Crystal & Case & Theory & Bader atomic charge q(Pd) in the electronic ground state [e] & Final-state partial charge on Pd from Bader analysis, including the charge of the core hole [e] \\
\hline
bare Pd(111) & surface Pd atom (bonded to 9 Pd, and to C of the adsorbate; 0.1 Å above the adsorbate-free surface's top heavy atom; one of 2 alike) beside intact adsorbed aniline, coverage 0.95 per nm² & r2SCAN on r2SCAN+rVV10 geometries & 0.05 & 0.23 \\